DFT results

At the HSEsol level, a (001) slab of monoclinic Ge1 O4 Si1 [P2₁/c] (thickness t = 7.1 Å) shows an electron affinity of 3.67 eV. According to DFT-PBE, a neutral Te monovacancy (next to 2 Bi and 1 Sb) in a sheet of Bi1 Sb1 Te3 (cell size N_atoms = 20) (remark: doubtful) has an electron affinity of 4.26 eV. According to LAK, a sheet of BiBr3 has an electron affinity of 3.90 eV. According to DFT-PBE, a (100) slab of orthorhombic As3 B2 Ga1 [Imm2] (thickness t = 5.4 Å) has an electron affinity of 5.25 eV. At the HSE06@PBE level, a (010) slab of orthorhombic BaI₂ (thickness t = 5.4 Å) shows an electron affinity of 2.20 eV. According to DFT-PBEsol, the (11-20) surface of ZnSnCTe [R3m] (7.6 Å film) has an electron affinity of 4.39 eV. At the DFT-PBE level, the (010) surface of Al6As4SbP [Cm] (18.4 Å film) shows an electron affinity of 4.34 eV. According to DFT-PBE, a (112̄0)-oriented film of Ga1 In1 Sb2 (roughly 9 Å in thickness, outermost Sb sites occupied by P) has an electron affinity of 3.87 eV.